First-principles data

Within r2SCAN+rVV10, ZrSb (Fm-3m, No. 225) is found to have a crystallographic density D_x of 7.16 g/cm3, a decomposition energy ΔE_d (compound minus competing phases) of 138 meV per atom, an atomisation energy per atom of 5.09 eV atom⁻¹ and an electronic density of states at the Fermi level N(E_F) of 0.64 per eV per atom.

TbTm4OsTe4 (C2/m, No. 12) was studied in r2SCAN+rVV10, where its crystallographic density D_x equals 9.18 g/cm3, its decomposition energy ΔE_d (compound minus competing phases) equals 20 meV per atom and its electronic density of states at the Fermi level N(E_F) equals 0.61 per eV per atom.

Ni4Si3 (I-43d) was studied in r2SCAN meta-GGA, where its crystallographic density D_x equals 6.44 g/cm3, its decomposition energy ΔE_d (compound minus competing phases) equals 202 meV per atom, its atomisation energy per atom equals 4.96 eV atom⁻¹ and its electronic density of states at the Fermi level N(E_F) equals 0.45 per eV per atom.

MgBeSiO4 (Pc, No. 7) was studied in r2SCAN meta-GGA, where its crystallographic density D_x equals 2.87 g/cm3, its decomposition energy ΔE_d (compound minus competing phases) equals 48 meV per atom and its atomisation energy per atom equals 6.07 eV atom⁻¹.

GaNbO3 (Fd-3m) was studied in r2SCAN meta-GGA, where its crystallographic density D_x equals 4.86 g/cm3, its decomposition energy ΔE_d (compound minus competing phases) equals 218 meV per atom and its atomisation energy per atom equals 5.72 eV atom⁻¹.

Within r2SCAN meta-GGA, TiCrB4 (P6/mmm, No. 191) is found to have a crystallographic density D_x of 4.85 g/cm3, a decomposition energy ΔE_d (compound minus competing phases) of 14 meV per atom, an atomisation energy per atom of 6.21 eV atom⁻¹ and an electronic density of states at the Fermi level N(E_F) of 0.29 per eV per atom.

Ru3S5F2 (P2_1/c, No. 14) was studied in r2SCAN+rVV10, where its crystallographic density D_x equals 5.68 g/cm3, its decomposition energy ΔE_d (compound minus competing phases) equals 66 meV per atom, its atomisation energy per atom equals 4.70 eV atom⁻¹ and its electronic density of states at the Fermi level N(E_F) equals 0.25 per eV per atom.

Within r2SCAN meta-GGA, Gd2IrO5 (Pnma, No. 62) is found to have a crystallographic density D_x of 8.66 g/cm3, a decomposition energy ΔE_d (compound minus competing phases) of 177 meV per atom and an atomisation energy per atom of 6.20 eV atom⁻¹.

Within r2SCAN+rVV10, Ba2YBiO6 (R-3) is found to have a crystallographic density D_x of 7.07 g/cm3, a decomposition energy ΔE_d (compound minus competing phases) of -99 meV per atom and an atomisation energy per atom of 5.59 eV atom⁻¹.

Cs2BaMn4P4 (I4/mmm, No. 139) was studied in r2SCAN+rVV10, where its crystallographic density D_x equals 4.74 g/cm3, its decomposition energy ΔE_d (compound minus competing phases) equals 8 meV per atom and its atomisation energy per atom equals 3.74 eV atom⁻¹.

Within r2SCAN meta-GGA, Mn7C (I4/mmm, No. 139) is found to have a crystallographic density D_x of 6.25 g/cm3, a decomposition energy ΔE_d (compound minus competing phases) of 58 meV per atom, an atomisation energy per atom of 3.77 eV atom⁻¹ and an electronic density of states at the Fermi level N(E_F) of 0.45 per eV per atom.

Within r2SCAN meta-GGA, MgVO2 (P2/c, No. 13) is found to have a crystallographic density D_x of 4.67 g/cm3, a decomposition energy ΔE_d (compound minus competing phases) of 20 meV per atom and an atomisation energy per atom of 5.61 eV atom⁻¹.

Within r2SCAN meta-GGA, iron monoxide (I-4m2, No. 119) is found to have a crystallographic density D_x of 5.13 g/cm3 and an atomisation energy per atom of 4.96 eV atom⁻¹. In experiments on FeO (Fm-3m), the density is 5.74 g/cm³ and the cohesive energy is 4.84 eV per atom.

AlNbMoO7 (Pnma, No. 62) was studied in r2SCAN+rVV10, where its crystallographic density D_x equals 3.80 g/cm3, its decomposition energy ΔE_d (compound minus competing phases) equals 74 meV per atom and its atomisation energy per atom equals 6.29 eV atom⁻¹.

Within r2SCAN+rVV10, Sb2Se2S (P-3m1) is found to have a crystallographic density D_x of 5.42 g/cm3, a decomposition energy ΔE_d (compound minus competing phases) of 27 meV per atom and an atomisation energy per atom of 3.09 eV atom⁻¹.

CuFeCrO3 (P-3, No. 147) was studied in r2SCAN+U, where its crystallographic density D_x equals 5.88 g/cm3, its decomposition energy ΔE_d (compound minus competing phases) equals 91 meV per atom and its electronic density of states at the Fermi level N(E_F) equals 0.09 per eV per atom.